Calculated properties

At the DFT-PBEsol level, In2NAs (P3m1) (-1.5% biaxial strain in the (10-10) plane) shows an electron-phonon interaction constant lambda of 0.332 and a mean free path le of conduction electrons at 300 K of 8.260 nm.

According to MS0, CeNiO3 (R-3c) has a maximum spin magnetic moment on a single atom of 0.574 μ_B.

According to DFT (r2SCAN), La2Ru3Pt (R-3m) has a volume of 19.1 A^3/atom.

According to DFT (LDA), YInN2 (Pmn21) (remark: doubtful) has a mh* (harmonic average over directions) of 1.191 m_e.

At the DFT-PBEsol level, MoNiRu intermetallic (P-6m2) shows a DOS within ~0.2 eV of EF of 1.473 states/eV per atom, a mean magnitude of the group velocity on the Fermi surface of 2.874 10⁵ m/s, a Voigt–Reuss–Hill shear modulus of 71.82 GPa, a Hill-averaged Young's modulus of 198.5 GPa, a c11 of 418.0 GPa and a c12 of 237.2 GPa.

At the DFT-PBEsol level, TiSiC2 (P3m1) shows an elastic Debye temperature θD of 685.5 K.

At the r²SCAN+D3(BJ) level, the lithium gold titanium sulfide Li2Au2TiS4 (I-42m) shows a mh* (harmonic average over directions) of 0.571 m_e and a largest normal-mode wavenumber at the simulation cell's Brillouin-zone center of 421.2 cm^-1.

According to v2-sregTM, the zinc gallium tin antimonide ZnGaSnSb3 (Imm2) has a theoretical electronic band gap of 0.00 eV.

At the hybrid DFT (HSE06) level, In2GaNAs2 (I-4m2) (remark: doubtful: it includes the strain energy of another functional's geometry) shows a ΔEf of -0.12 eV per atom.

At the DFT (r2SCAN) level, AcCuTeO6 (P312) (under +1.2% shear between [11-20] and [0001]) shows a lowest q = 0 optical phonon frequency ν_opt (minus sign if imaginary) of 95.70 cm^-1.

According to hybrid DFT (HSE06), the barium lead tin sulfide Ba3Pb2SnS6 (C2) has a theoretical minimum vertical band gap of 2.577 eV.

At the PET-MAD-S 1.6 (machine-learned potential) level, FrLiHgTeSe (C222_1) shows a ΔEf of -0.94 eV per atom.